DFT results

When FeLa3O9Ti2 (P4/mmm) is calculated with DFT (PBEsol), the formation enthalpy is -3.04 eV atom⁻¹.
We ran DFT (PBEsol) on PbMg5S2Se4 (Cm) and found that its formation enthalpy is -1.09 eV atom⁻¹.
We ran PET-OMat-S (machine-learned potential) on MoReS4 (P-6m2) (remark: doubtful: it includes the strain energy of another functional's geometry) and found that its formation enthalpy is -0.56 eV atom⁻¹.
We ran SCAN on WReSe2Te2 (P3m1) (remark: doubtful: it includes the strain energy of another functional's geometry) and found that its formation enthalpy is -0.05 eV atom⁻¹.
When CTaW (P3m1) is calculated with r2SCAN meta-GGA (remark: doubtful: it includes the strain energy of another functional's geometry), the formation enthalpy is -0.38 eV atom⁻¹.
When HfZr3Se8 (Amm2) is calculated with DFT (PBE) (remark: doubtful: it includes the strain energy of another functional's geometry), the formation enthalpy is -1.09 eV atom⁻¹.
We ran PET-MAD-S 1.6+D3(BJ) (machine-learned potential) on ordered Mg0.8Hg0.2Te (Imm2) and found that its formation enthalpy is -0.89 eV atom⁻¹.
When CoCuPt2 (P-6m2) is calculated with DFT (PBEsol), the formation enthalpy is -0.07 eV atom⁻¹.
We ran DFT (PBEsol) on B4N5Sc (R3m) and found that its formation enthalpy is -1.00 eV atom⁻¹.
We ran PET-OMAD-S (machine-learned potential) on Cd3Hg3SSe5 (P3m1) and found that its formation enthalpy is -0.38 eV atom⁻¹.
We ran SevenNet-l3i5 (machine-learned potential) on Na4CaTe2Cl2 (I4/mmm) and found that its formation enthalpy is -1.39 eV atom⁻¹.
When PbSiC2 (P3m1) is calculated with DFT (PBE), the formation enthalpy is 0.86 eV atom⁻¹.